Simulation summary

- B-decorated Σ5 (310)[001] symmetric tilt grain boundary in bcc W, solute concentration per unit boundary area: 1.26 nm⁻²: r2SCAN (remark: this method missed its lab check) segregation energy at the most stable site, relative to the most stable site in bulk W (negative = bound) -4.27 eV